Computed values

SnPd4Sb in Pnma, No. 62 | DFT (r2SCAN) | plasma energy ħω_p 4.67 eV | RMS Fermi velocity 7.52 ×10⁵ m/s | figure of merit ρ0λ 18.0 ×10⁻¹⁶ Ω m² | minimum plasma energy ħω_p 4.35 eV | maximum plasma frequency 4.98 eV | product of resistivity and electron mean free path along the most favourable axis 17.4 ×10⁻¹⁶ Ω m²